Computed values

Task: estimate the r2SCAN+rVV10 shifted to the HSE06 gap result for Rb2La2NpS6 (C2/m).
Answer: refractive index at 589 nm (perpendicular to the ab plane) 2.02, refractive index at 589 nm (along a) 2.21 and refractive index at 589 nm (along b) 2.21

Task: estimate the r2SCAN shifted to the HSE06 gap result for Ba2B2O5 (P2_1/c).
Answer: refractive index at 589 nm (at 33° from a) 1.65, refractive index at 589 nm (at 31° from c) 1.70 and refractive index at 589 nm (along b) 1.71

Task: estimate the r2SCAN+U shifted to the HSE06 gap result for Na3CoGa3O8 (R-3m).
Answer: refractive index at 589 nm (across c) 2.14 and refractive index at 589 nm (along c) 1.90

Q: What does r2SCAN+rVV10 shifted to the HSE06 gap give for C26H29HgNO3 (P1)?
A: The refractive index at 589 nm (at 49° from b) is 1.69, the refractive index at 589 nm (at 45° from a) is 1.84 and the refractive index at 589 nm (at 15° from c) is 1.94.

Task: estimate the r2SCAN shifted to the HSE06 gap result for Ta2NbO7F (Cmmm).
Answer: refractive index at 589 nm (along a) 2.13, refractive index at 589 nm (along b) 2.15 and refractive index at 589 nm (along c) 2.58

Q: What does r2SCAN+rVV10 shifted to the HSE06 gap give for CuBrCl (Cmc21)?
A: The refractive index at 589 nm (along a) is 3.38, the refractive index at 589 nm (along b) is 2.01 and the refractive index at 589 nm (along c) is 2.30.

Q: What does r2SCAN+rVV10 shifted to the HSE06 gap give for C14H26CdN2O12 (P-1)?
A: The refractive index at 589 nm (at 20° from a) is 1.49, the refractive index at 589 nm (at 23° from b) is 1.75 and the refractive index at 589 nm (at 31° from c) is 1.87.

Q: What does r2SCAN shifted to the HSE06 gap give for AgTiF6 (P-1)?
A: The refractive index at 589 nm (at 39° from c) is 1.63, the refractive index at 589 nm (at 51° from c) is 1.79 and the refractive index at 589 nm (at 27° from a) is 1.81.

Task: estimate the r2SCAN+rVV10 shifted to the HSE06 gap result for Rb2TlNpBr6 (P21/c).
Answer: refractive index at 589 nm (at 28° from a) 1.78, refractive index at 589 nm (at 59° from c) 1.80 and refractive index at 589 nm (along b) 1.82

Q: What does r2SCAN+U+rVV10 shifted to the HSE06 gap give for RbMnFeCl5 (C2/c)?
A: The refractive index at 589 nm (along a) is 1.74, the refractive index at 589 nm (at 4° from b) is 1.76 and the refractive index at 589 nm (nearly perpendicular to the ab plane) is 1.77.

Q: What does r2SCAN+rVV10 shifted to the HSE06 gap give for C16H17BrClNO2 (P-1)?
A: The refractive index at 589 nm (at 45° from a) is 1.65, the refractive index at 589 nm (at 35° from c) is 1.71 and the refractive index at 589 nm (at 20° from b) is 1.85.

Q: What does r2SCAN+rVV10 shifted to the HSE06 gap give for C6H4CsNO3 (P21/c)?
A: The refractive index at 589 nm (nearly perpendicular to the ab plane) is 1.58, the refractive index at 589 nm (along b) is 1.87 and the refractive index at 589 nm (at 5° from a) is 1.92.